We ran DFT-LDA on an O atom occupying a N lattice site (site 2 of 2) in Nb4Cr4CN3 (space group Amm2) (1 out of 6) and found that its density of electronic states g(E) within roughly 0.4 eV on either side of the Fermi level is 0.406 states/eV per atom.

We ran r²SCAN+SOC on neutral interstitial Al in La2Rh4AlGe3 (space group P-4m2) (supercell of 30 atoms) and found that its density of electronic states g(E) within roughly 0.4 eV on either side of the Fermi level is 0.493 states/eV per atom.

When Mg4In4Sn (space group I4/mmm) is calculated with PBEsol+D3(BJ), the density of electronic states g(E) within roughly 0.2 eV on either side of the Fermi level is 0.445 states/eV per atom.

When a sheet of Mg2SeI2 (space group R-3m) (1 layer) is calculated with rev-vdW-DF2, the electron band mass is 0.32 m₀.

We ran r²SCAN+SOC on BaBiS2F (space group P4/nmm) and found that its ΔEf is -1.93 eV per atom.

We ran RPA@r²SCAN on Ta2OsRu (space group C2) and found that its mixing energy relative to TaRu and TaOs in the Imma structure is -6.317 meV atom⁻¹.

When Cs2MgZnAg2S4 (space group C222) is calculated with r²SCAN-L, the mixing energy relative to CsMgAgS2 and CsZnAgS2 in the Cmme structure is -2.508 meV atom⁻¹.

When neutral Cu in an interstitial position in Y2ScN3 (space group Cmc2_1) (supercell of 36 atoms) is calculated with r2SCAN meta-GGA, the maximum host-atom displacement is 0.260 angstrom.

When a Mg atom occupying a Ni lattice site in LaNiO3 (space group Imma) (1 out of 8) is calculated with r2SCAN meta-GGA, the density of electronic states g(E) within roughly 0.4 eV on either side of the Fermi level is 0.068 states/eV per atom, the spin polarisation near the Fermi level is 75.87 % and the maximum local spin moment is 1.357 μB.

When a neutral Cu vacancy (next to 12 Cu) in Cu7Zn (space group Fm-3m) (32-atom cell) is calculated with HSE12s, the density of electronic states g(E) within roughly 0.4 eV on either side of the Fermi level is 0.228 states/eV per atom.

When Sc3Zr (space group Pmmn) is calculated with HSE06 hybrid DFT, the density of electronic states g(E) within roughly 0.4 eV on either side of the Fermi level is 1.151 states/eV per atom.

When BaCa3Ag4Se2Te2F4 (space group I4mm) is calculated with HSE12, the theoretical bandgap is 2.13 eV.

We ran HSE06 hybrid DFT on an As atom occupying a Hg lattice site in Cu2HgSiS4 (space group Pmn2_1) (1 out of 4) and found that its theoretical maximum gap around the Fermi energy is 1.270 eV, its theoretical E_gap (HOMO-LUMO) is 1.270 eV, its M_tot per cell is 1 μB and its maximum local spin moment is 0.376 μB.

When CoPt2Pd (space group R-3m) is calculated with r2SCAN meta-GGA, the density of electronic states g(E) within roughly 0.2 eV on either side of the Fermi level is 0.870 states/eV per atom, the Fermi-surface average of vF is 4.609 10⁵ m/s, the spin polarisation near the Fermi level is -48.69 % and the maximum local spin moment is 2.167 μB.

We ran HSE06 hybrid DFT on a neutral Ru vacancy (next to 6 Ru, 2 Sb and 6 Ti) in Ti5Ru6Sb (space group Immm) (24-atom cell, from the pure elements) (remark: doubtful: it includes the strain energy of another functional's geometry) and found that its formation energy is 1.61 eV.

We ran PBEsol+D3(BJ) on a free-standing 2D crystal of tellurium(VI) oxide (TeO3) and found that its ionisation energy is 9.20 eV.